First-principles data

clean Co(0001), surface Co atom (bonded to 9 Co, and to B of the adsorbate; level with the adsorbate-free surface's top heavy atom) beside the adsorbed product of the step BH3 → BH2* + H*, coverage 1.19 × 10¹⁴ cm⁻² by RPBE ΔSCF on r2SCAN+rVV10 geometries (remark: its lab check passed, but had no case like this; the product may have lower forms; about the mean of a spin-split line) -> XPS chemical shift of Co 2p3/2 from the substrate component -0.08 eV
adsorbate-free (111) surface of CoSi$_{2}$ with Si/Co/Si as its top three atomic layers, surface Co atom (bonded to 7 Si, and to Hf of the adsorbate; 0.6 Å below the adsorbate-free surface's top heavy atom; one of 3 alike) beside intact adsorbed HfCp(NMe2)3, coverage 0.91 × 10¹⁴ cm⁻² by r2SCAN ΔSCF on r2SCAN+rVV10 geometries (remark: its lab check passed, but had no case like this; partly dissociated, with a bond stretched by over 18%) -> XPS chemical shift of Co 2p3/2 from the substrate component -0.14 eV, initial-state contribution to the Co 2p3/2 core-level shift relative to the substrate peak -0.06 eV, core-hole screening contribution to the Co 2p3/2 BE shift relative to the substrate signal -0.08 eV